SrRhPt2Ga4 [R-3m] | r²SCAN | formation energy from the elements: -0.72 eV per atom
TiMo2AlC2 [P6_3/mmc, no. 194] | r²SCAN | Ti 3d electron count per atom (filled states): 2.8 | centre of gravity of the occupied Ti 3d states with respect to the Fermi energy: -3.86 eV | Mo 4d electron count per atom (filled states): 5.2 | centre of gravity of the occupied Mo 4d states with respect to the Fermi energy: -3.42 eV | Al 3p electron count per atom (filled states): 2.1 | centre of gravity of the occupied Al 3p states with respect to the Fermi energy: -3.78 eV
BaCa3Au4 [P4/mmm, no. 123] | r²SCAN | ε′(633 nm): -3.5 | optical dielectric constant (imaginary part, 633 nm): 4.8
Pd2Hg5 [P4/mbm, no. 127] | r²SCAN | computed band gap including spin-orbit coupling: 0.00 eV
Li2ScPaTe4 [P2/m, no. 10] | r2SCAN+rVV10 | net spin moment: 0.00 μ_B/atom
Ni6GaAl3 [P2_1/m, no. 11] | r²SCAN | ħω_p: 4.51 eV | rms electron group velocity at EF: 4.06 ×10⁵ m/s | ρλ: 10.4 ×10⁻¹⁶ Ω m² | minimum plasma energy ħω_p: 3.99 eV | plasma frequency along the direction where it is highest: 4.99 eV | product of bulk resistivity and mean free path (ρ0λ) along the optimal axis: 8.56 ×10⁻¹⁶ Ω m²
CoBe5 [F-43m, no. 216] | r²SCAN | bulk modulus B: 153 GPa
TaV2B6 [P6/mmm, no. 191] | r²SCAN | formation energy from the elements: -0.73 eV per atom
Ba2Sn3Ge2 [C2/m] | r²SCAN | EFG tensor eigenvalue Vzz for Ba: 2.14 ×10²¹ V/m² | asymmetry parameter of the electric field gradient at Ba: 0.18 | magnitude of the Ba quadrupole coupling constant: 12.2 MHz | frequency of the uppermost Ba NQR line: 6.14 MHz | EFG tensor eigenvalue Vzz for Ge: 1.81 ×10²¹ V/m² | asymmetry parameter of the electric field gradient at Ge: 0.31
Ba3CaZn8 [P3m1, no. 156] | r²SCAN | width of the energy range where the principal components of Re ε differ in sign: 0.00 eV | average interband ε₂ between 800 and 2500 nm: 43
In5Ga2Sn4 [P2/m, no. 10] | r²SCAN | color coordinate L*: 95 | a*: 0.00 | CIE 1976 b* coordinate: 0.00 | chroma (C*ab): 0.00
Sc4SnTe4 [C2/m, no. 12] | r2SCAN+rVV10 | computed band gap including spin-orbit coupling: 0.00 eV